First-principles data

Mn3IrRhSe8 (space group Cm); DFT (r2SCAN) (remark: not the ground state); mean distance from Rh to its 6 nearest neighbours 2.506 Å; mean distance from Ir to its 6 nearest neighbours 2.505 Å